Computed values

## amorphous oxide of Ga and Zn in the atomic ratio 5:1, Ga atom (bonded to 4 O; 3.76 Å from the defect) at an O vacancy holding one H (charge -1; as H on metal; the missing O was bonded to 3 Ga; nearest metals Ga at 1.8 Å, Ga at 1.8 Å, Ga at 1.9 Å, Zn at 3.6 Å and Ga at 3.6 Å)
r2SCAN results
remark: not checked against measurements; a learned potential made the glass; metals trap two of the electrons; without the cell's charged background, about 0.2 eV higher per unit of positive charge; with the core hole its sign may differ
initial-state Ga 1s core-level binding energy shift relative to the Ga average in the defect-free film: -0.01 eV
initial-state Ga 1s core-level binding energy shift relative to the same atom in the defect-free structure: 0.14 eV

## amorphous oxide of Ga and Zn in the atomic ratio 2:1, Ga atom (bonded to 4 O; to 5 O without the defect; 2.85 Å from the defect) at an O vacancy holding one H (charge -1; as H on metal; the missing O was bonded to 3 Ga; nearest metals Ga at 1.2 Å, Ga at 1.8 Å, Ga at 2.8 Å, Ga at 2.9 Å and Zn at 3.5 Å)
r2SCAN results
remark: not checked against measurements; a learned potential made the glass; metals trap two of the electrons; without the cell's charged background, about 0.2 eV higher per unit of positive charge; with the core hole its sign may differ
initial-state Ga 1s core-level binding energy shift relative to the Ga average in the defect-free film: 0.29 eV
initial-state Ga 1s core-level binding energy shift relative to the same atom in the defect-free structure: 0.20 eV